First-principles data

TiWSi4 (Amm2), (010) surface, 10.0 Å film / RPBE / work function φ: 4.45 eV
trigonal Ti$_{4}$Al$_{2}$CN (P$\bar{3}$m1, no. 164), (10$\bar{1}$0) surface, film thickness 5.2 Å / DFT-PBEsol / work function φ: 4.26 eV
tantalum(IV) selenide, 2D slab / DFT-PBE / work function φ: 5.40 eV
AlB2-type hafnium diboride (P6/mmm, no. 191), (11$\bar{2}$0) surface, film thickness 7.8 Å / DFT-r2SCAN / work function φ: 4.30 eV [measured: HfB2 (P6/mmm): work function 3.5 eV (thermionic emission)]
orthorhombic dinickel silicide (Pnma, no. 62), (010) surface, film thickness 7.4 Å / DFT-PBEsol / work function φ: 5.04 eV [measured: Ni2Si (Pnma): work function 4.94 eV]
tetragonal titanium vanadium nitride TiVN$_{2}$ (P4/mmm, no. 123), (110) surface, film thickness 10.3 Å / DFT (LDA) / work function φ: 3.80 eV
orthorhombic titanium monosilicide (Cmmm, no. 65), (010) surface, film thickness 8.4 Å / DFT-r2SCAN / work function φ: 3.54 eV
hcp cobalt metal, (0001) surface, film thickness 5.9 Å / DFT (LDA) / work function φ: 4.21 eV [measured: work function 5.2 eV (single crystal, (0001) face, angle-resolved photoemission)]
CaPd2As2, (100) film, about 9 Å thick (on the ordered crystal's own axes), with Si for the outermost As / WC / work function φ: 3.87 eV
hcp copper (P6$_{3}$/mmc, no. 194), (11$\bar{2}$0) surface, film thickness 7.7 Å / DFT-PBEsol / work function φ: 4.21 eV [measured: Cu (Fm-3m): work function 4.6 eV (typical value)]
γ-TiCu (P4/nmm, no. 129), (001) surface, film thickness 5.9 Å / DFT-PBEsol / work function φ: 4.19 eV
rhombohedral AlTaCSi (R3m, no. 160), (11$\bar{2}$0) surface, film thickness 4.6 Å / DFT-PBE / work function φ: 4.05 eV